Computed values

compound	space group	method	result
Br6CsPuTl2	P21/c	r²SCAN+U	5f-projected electron count per Pu site in the occupied bands 5.3; occupied Pu 5f band center relative to the valence band maximum -0.59 eV; 4p-projected electron count per Br site in the occupied bands 5.4; occupied Br 4p band center relative to the valence band maximum -1.95 eV
AsBaPt	P213	r²SCAN+rVV10	4p-projected electron count per As site in the occupied bands 4.1; occupied As 4p band centre relative to E_F -3.65 eV
Sr2Au3InGe4	P-4m2	r2SCAN	4s-projected electron count per Ge site in the occupied bands 1.6; occupied Ge 4s band centre relative to E_F -8.55 eV; 4p-projected electron count per Ge site in the occupied bands 3.2; occupied Ge 4p band centre relative to E_F -3.27 eV
CH3NH3InI3	Pm	r²SCAN+rVV10	5p-projected electron count per In site in the occupied bands 1.1; occupied In 5p band centre relative to E_F -3.66 eV; 2p-projected electron count per C site in the occupied bands 3.1; occupied C 2p band centre relative to E_F -6.93 eV; 5p-projected electron count per I site in the occupied bands 5.3; occupied I 5p band centre relative to E_F -2.67 eV